- Ru(0001), with a full layer of H in fcc hollows versus amorphous SiO2 with 4.1 OH per nm², initial uptake of HfCl4 after the inhibitor (dimethylamino)trimethylsilane (100 Pa; a layer with a one-molecule gap in each cell wherever it stays), precursor partial pressure 10 Pa: transition-state theory on rev-vdW-DF2//r2SCAN+rVV10 (no better than guessing on published processes) (remark: this method missed its lab check on sticking probabilities; first steps on ideal surfaces, not a film's selectivity; one patch of a glass that a learned potential made; the limits are for a further step that takes 1 s or no time; the slab has a lower form; this approach missed its lab check on selectivity; uptake on SiO2 may be too high) lower limit of log10 of the uptake rate on H-covered Ru over that on SiO2 (150 °C) -15.0, lower limit of log10 of the uptake rate on H-covered Ru over that on SiO2 (250 °C) -14.5, upper limit of log10 of the uptake rate on H-covered Ru over that on SiO2 (150 °C) -10.3, upper limit of log10 of the uptake rate on H-covered Ru over that on SiO2 (250 °C) -8.3